First-principles data

- Pb₃STe₂ (I4/mmm): GGA-PBEsol frequency of the lowest Γ-point optical mode (negative values denote imaginary frequencies) -75.34 cm^-1
- Ga₄Se₃S (Cm): r²SCAN+D3(BJ) calculated VBM–CBM gap 1.58 eV
- beta-FeB (Pnma), (001)-oriented surface, 6.0 Å film: BLYP work function φ 4.16 eV; vs measured: FeB (Pnma): work function 3.6 eV
- Ti2Cu12AlNi (Fmm2): LDA calculated VBM–CBM gap 0.00 eV
- rock-salt PbTe (Fm-3m), (110) surface, 9.1 Å film: revPBE VBM depth below vacuum 4.67 eV; vs measured: PbTe (Fm-3m): ionisation energy 5 eV (photoemission threshold)
- MgO, film, in (001) orientation,, about 10 Å thick, with Ge for the outermost Mg: GGA-PBEsol electron affinity χ 3.19 eV
- hP12-WB₂ (P6₃/mmc), substitutional Cr on the W site, 1 in 16: GGA-PBEsol average DOS within approximately ±0.4 eV of the Fermi level 0.287 states/eV per atom
- Ga₂Al₂P₃As (Cm), (010)-oriented surface, 5.9 Å film: HSE06@PBE calculated VBM–CBM gap 1.16 eV
- Ga₂AlSb₃ (Imm2), (010)-oriented surface, 6.5 Å film: GGA-PBEsol surface energy 0.57 J/m²
- MgSiAs₂ (Pna2₁), (010)-oriented surface, 12.6 Å film: GGA-PBEsol electron affinity χ 4.02 eV
- In₃GaAl₄ (Pm): r²SCAN cell volume per atom 20.3 Å3/atom
- 4H-SnS₂ (P6₃mc), atomically thin sheet, 3 layers: PBE+D3(BJ) cleavage energy Ecl 0.33 J/m²
- TlGaSeTe (P6₃mc): r²SCAN+rVV10 (remark: doubtful) average DOS within approximately ±0.2 eV of the Fermi level 0.067 states/eV per atom
- In₃Ga₂P₄As (R3m), (112̄0)-oriented surface, 8.2 Å film: GGA-PBEsol calculated lowest direct bandgap 1.392 eV
- Sn₄Ge₂Se₃Te₃ (Pm), neutral Se vacancy defect (site 1 of 3), 24-atom cell, from the pure elements: GGA-PBEsol E_f 2.31 eV
- Ba₂Ag₂PBi (P6̄m2): PBE+D4 (remark: doubtful) average DOS within approximately ±0.4 eV of the Fermi level 0.119 states/eV per atom
- Mo4Se7Te (P3m1), neutral Te-on-Mo antisite (site 4 of 4), 48-atom cell: GGA-PBEsol net spin magnetic moment per cell 0.001 μB, largest local spin magnetic moment μ_spin 0.000 μB
- Ga₂AlAs₃ (P2₁), neutral Al vacancy defect, 24-atom cell, from the pure elements: r²SCAN+D4 (remark: doubtful: it includes the strain energy of another functional's geometry) E_f 4.19 eV
- As₂FeAlO₆ (R3m): PBEsol0 magnetization M 0.50 μ_B/atom
- pyrite-type MgTe₂ (Pa3̄), substitutional I on the Te site, 1 in 16: HSE06@PBE (remark: doubtful) calculated largest gap near EF 0.943 eV
- MgCuAl2 (Cmcm), (001) surface, 10.6 Å film: GGA-PBEsol surface energy 1.55 J/m²
- SiO2 (P6322), neutral O interstitial, 36-atom cell, O-rich: SevenNet-0+D3(BJ) (machine-learned potential) (remark: doubtful: the cell's symmetry or starting geometry may have kept it from a lower structure) E_f 2.80 eV
- Mo2Re2SeS7, sheet: GGA-PBE (remark: doubtful) work function φ 4.44 eV
- hcp Mg (P63/mmc): r²SCAN lattice parameter a 3.174 Å, c lattice constant 5.142 Å; vs measured: a = 3.21 Å (hex)